non-crystalline Si2N2O, reaction Si-N + NH3 → Si-NH2 + H-N of one molecule with one Si-N bond, at one 1.79 Å bond picked for a low transition state, with the attacked Si bonded to 4 N, and the leaving N to 3 Si at angles of 93° and 156° to the bond, before the molecule comes by r2SCAN+rVV10 (remark: a learned potential made the glass) -> Bader charge of the attacked Si 3.08 e, Bader charge of the leaving N -2.30 e
amorphous Si36N22C28H54 (SiCN:H, [H] = 39 at.%), reaction Si-CH3 + H2S → Si-SH + CH4 of one molecule with one Si-CH3 bond, at one 1.87 Å bond picked for a low product, with the attacked Si bonded to 2 N and 2 C, and the leaving C to 3 H and 1 Si at angles of 109°, 110° and 114° to the bond, with the molecule beside it, before it reacts by r2SCAN+rVV10 (remark: the glass is a bond-switching model) -> Bader charge of the attacked Si 2.90 e, Bader charge of the leaving C -0.73 e, Bader charge of the molecule's S 0.08 e, Bader charge of the transferred H -0.02 e
porous OSG (SiCOH) with CH3/Si = 2/3 (Si27C18O45H54 cell), reaction Si-CH3 + H2O → Si-OH + CH4 of one molecule with one Si-CH3 bond, product state for one representative 1.84 Å Si–C bond, attacked Si initially coordinated by 3 O and 1 C, leaving C by 3 H and 1 Si at 110°, 111° and 111° to that bond by r2SCAN+rVV10 (remark: the glass is a bond-switching model) -> Bader charge of the attacked Si 3.26 e, Bader charge of the molecule's O -1.43 e
hydrogenated amorphous silicon carbonitride (SiCN:H) with 21% H (modelled as Si46N32C26H28), reaction Si-N + HF → Si-F + H-N of one molecule with one Si-N bond, at one 1.79 Å bond picked for a low product, with the attacked Si bonded to 1 H and 3 N, and the leaving N to 3 Si at angles of 89° and 120° to the bond, before the molecule comes by r2SCAN+rVV10 (remark: the glass is a bond-switching model) -> Bader charge of the attacked Si 2.97 e, Bader charge of the leaving N -2.31 e
non-crystalline SiO2, reaction Si-O + HCl → Si-Cl + H-O of one molecule with one Si-O bond, precursor state, intact molecule beside a representative 1.62 Å bond in a 142° Si–O–Si bridge, target Si bound to 4 O, departing O to 2 Si by r2SCAN+rVV10 (remark: a learned potential made the glass) -> Bader charge of the attacked Si 3.25 e, Bader charge of the leaving O -1.64 e, Bader charge of the molecule's Cl -0.35 e, Bader charge of the transferred H 0.34 e
amorphous SiO2 containing one OH for every six silicon atoms (simulated as Si36O75H6), reaction Si-O + HF → Si-F + H-O of one molecule with one Si-O bond, initial state with the molecule next to one 1.64 Å bond chosen for a low-lying TS, where the attacked Si has 4 O neighbors and the leaving O has 2 Si, at 120° to that bond by r2SCAN+rVV10 (remark: the glass is a bond-switching model) -> Bader charge of the attacked Si 3.25 e, Bader charge of the leaving O -1.63 e, Bader charge of the molecule's F -0.77 e, Bader charge of the transferred H 0.75 e
a-SiC:H with 42 at.% H (modeled as Si40C44H60), reaction Si-C + HF → Si-F + H-C of one molecule with one Si-C bond, at one 1.92 Å bond picked as typical, with the attacked Si bonded to 4 C, and the leaving C to 2 H and 2 Si at angles of 103°, 109° and 120° to the bond, before the molecule comes by r2SCAN+rVV10 (remark: the glass is a bond-switching model) -> Bader charge of the attacked Si 2.67 e, Bader charge of the leaving C -1.38 e
hydrogenated amorphous silicon (a-Si:H) containing 10% hydrogen (H12Si108 supercell), reaction Si-Si + H2O → Si-OH + H-Si of one molecule with one Si-Si bond, at one 2.37 Å bond picked as typical, with the attacked Si bonded to 4 Si, and the leaving Si to 4 Si at angles of 90°, 96° and 116° to the bond, in the product by r2SCAN+rVV10 (remark: a learned potential made the glass) -> Bader charge of the attacked Si 0.71 e, Bader charge of the leaving Si 0.93 e, Bader charge of the molecule's O -1.48 e, Bader charge of the transferred H -0.66 e
amorphous silicon oxycarbide with 9% C and no H (modelled as Si42C10O64), reaction Si-O + HF → Si-F + H-O of one molecule with one Si-O bond, at one 1.68 Å bond picked for a low product, with the attacked Si bonded to 3 O and 1 C, and the leaving O to 2 Si at an angle of 125° to the bond, in the product by r2SCAN+rVV10 (remark: the glass is a bond-switching model) -> Bader charge of the attacked Si 3.16 e, Bader charge of the leaving O -1.46 e, Bader charge of the molecule's F -0.85 e, Bader charge of the transferred H 0.66 e
Si40O40N18C10H14 model of amorphous SiOCN with 11 at.% hydrogen, reaction Si-O + NH3 → Si-NH2 + H-O of one molecule with one Si-O bond, at one 1.65 Å bond picked for a low transition state and for a low product, with the attacked Si bonded to 2 O and 2 N, and the leaving O to 2 Si at an angle of 134° to the bond, in the product by r2SCAN+rVV10 (remark: the glass is a bond-switching model) -> Bader charge of the attacked Si 3.16 e, Bader charge of the leaving O -1.47 e, Bader charge of the molecule's N -1.67 e, Bader charge of the transferred H 0.66 e
Si32C16O48H32 supercell representing OSG (SiCOH) with one CH2 bridge per three oxygen bridges, reaction Si-O + HCl → Si-Cl + H-O of one molecule with one Si-O bond, molecular precursor state at one scissile bond of 1.63 Å, chosen for a low-energy TS, Si to be attacked linked to 2 O and 2 C, leaving-group O linked to 2 Si at 134° to that bond by r2SCAN+rVV10 (remark: the glass is a bond-switching model) -> Bader charge of the attacked Si 3.03 e, Bader charge of the leaving O -1.65 e, Bader charge of the molecule's Cl -0.35 e, Bader charge of the transferred H 0.34 e
organosilica glass (SiCOH) with equimolar CH3 and Si (model composition Si22C22O33H66), reaction Si-CH3 + HF → Si-F + CH4 of one molecule with one Si-CH3 bond, product state for one representative 1.84 Å Si–C bond, attacked Si initially coordinated by 3 O and 1 C, leaving C by 3 H and 1 Si at 110°, 111° and 113° to that bond by r2SCAN+rVV10 (remark: the glass is a bond-switching model) -> Bader charge of the attacked Si 3.27 e, Bader charge of the molecule's F -0.86 e
silicon-rich hydrogenated amorphous silicon nitride (SiN:H) with 13% H (modelled as Si52N56H16), reaction Si-N + NH3 → Si-NH2 + H-N of one molecule with one Si-N bond, at one 1.71 Å bond picked as typical, with the attacked Si bonded to 1 H and 3 N, and the leaving N to 3 Si at angles of 115° and 118° to the bond, with the molecule beside it, before it reacts by r2SCAN+rVV10 (remark: the glass is a bond-switching model; other bonds change too) -> Bader charge of the attacked Si 3.00 e, Bader charge of the leaving N -2.34 e, Bader charge of the molecule's N -1.35 e, Bader charge of the transferred H 0.44 e
amorphous Si36F8O68 representing fluorosilicate glass (SiOF) with 7 at.% F, reaction Si-F + H2 → Si-H + HF of one molecule with one Si-F bond, at one 1.58 Å bond picked for a low product, with the attacked Si bonded to 1 F and 3 O, and the leaving F to 1 Si, in the product by r2SCAN+rVV10 (remark: the glass is a bond-switching model) -> Bader charge of the attacked Si 3.13 e, Bader charge of the molecule's attacking H -0.65 e
amorphous carbon-doped silicon oxide (SiCOH) with a methyl/Si molar ratio of one third (represented by Si30C10O55H30), reaction Si-O + NH3 → Si-NH2 + H-O of one molecule with one Si-O bond, product of attack on Si with 4 O ligands, at one bond of length 1.63 Å selected for a low TS, leaving O attached to 2 Si at 126° relative to the bond by r2SCAN+rVV10 (remark: the glass is a bond-switching model) -> Bader charge of the attacked Si 3.22 e, Bader charge of the leaving O -1.53 e, Bader charge of the molecule's N -1.60 e, Bader charge of the transferred H 0.66 e
amorphous SiN:H network in which H makes up 20% of the atoms (Si44N62H26 cell), reaction Si-N + HF → Si-F + H-N of one molecule with one Si-N bond, at one 1.79 Å bond picked for a low transition state, with the attacked Si bonded to 1 H and 3 N, and the leaving N to 1 H and 2 Si at angles of 109° and 136° to the bond, before the molecule comes by r2SCAN+rVV10 (remark: the glass is a bond-switching model) -> Bader charge of the attacked Si 3.00 e, Bader charge of the leaving N -1.95 e